Simulation summary

ωB97M-V//ωB97X-D3(BJ) gives the gas-phase dissociation Sn(allyl)Me3⁻ → SnMe3 + allyl⁻ (remark: not checked against measurements; the ion is at best metastable) an energy of dissociation at 0 K of 1.35 eV.
ωB97M-V//ωB97X-D3(BJ) gives the gas-phase dissociation ZrF(OH)2⁻ → ZrF(OH)⁻ + OH (remark: not checked against measurements) an energy of dissociation at 0 K of 5.34 eV.
ωB97M-V//ωB97X-D3(BJ) gives the gas-phase dissociation AlMe2(OMe)⁺ → AlMe(OMe) + CH3⁺ (remark: not checked against measurements) an energy of dissociation at 0 K of 4.30 eV.
ωB97M-V//ωB97X-D3(BJ) gives the gas-phase dissociation FeCpCl(CO)⁺ → FeCp(CO) + Cl⁺ (remark: not checked against measurements) an energy of dissociation at 0 K of 8.83 eV.
ωB97M-V//ωB97X-D3(BJ) predicts that the gas-phase dissociation TaCl(OH)⁻ → Ta(OH)⁻ + Cl (remark: not checked against measurements; a ground state's spin is unsure) has an energy of dissociation at 0 K of 5.82 eV.
ωB97M-V//ωB97X-D3(BJ) predicts that Ir(OAc)2⁺ → Ir(OAc)⁺ + OAc (gas phase) (remark: not checked against measurements) has an energy of dissociation at 0 K of 4.75 eV.
ωB97M-V//ωB97X-D3(BJ) predicts that the dissociation of gas-phase Rh(NH2)⁻ into Rh and NH2⁻ (remark: not checked against measurements; spin-contaminated; a ground state's spin is unsure; an atom's spin-orbit lowering may be too small) has an energy of dissociation at 0 K of 2.74 eV.
ωB97M-V//ωB97X-D3(BJ) gives the gas-phase dissociation TiCl3(StBu)⁺ → TiCl3 + StBu⁺ (rearranged) (remark: not checked against measurements; the ion is at best metastable) an energy of dissociation at 0 K of -0.16 eV.